Simulation summary

We ran r²SCAN+rVV10 on monoclinic As2SeS2 (P2_1/c) and found that its averaged As self-IFC is 162 N/m, its averaged Se self-IFC is 113 N/m and its averaged S self-IFC is 126 N/m.
We ran r²SCAN+U on trigonal Ag2FeGaO4 (P-3m1) and found that its averaged Ag self-IFC is 138 N/m, its averaged Fe self-IFC is 238 N/m, its averaged Ga self-IFC is 255 N/m and its averaged O self-IFC is 206 N/m.
We ran r²SCAN+U on orthorhombic Rb2CoO3 (Cmce) and found that its averaged Rb self-IFC is 41 N/m, its averaged Co self-IFC is 444 N/m and its averaged O self-IFC is 168 N/m.
When Sr2BiGaSe5 (Cmc21) is calculated with r²SCAN+rVV10, the averaged Sr self-IFC is 63 N/m, the averaged Bi self-IFC is 106 N/m, the averaged Ga self-IFC is 144 N/m and the averaged Se self-IFC is 90 N/m.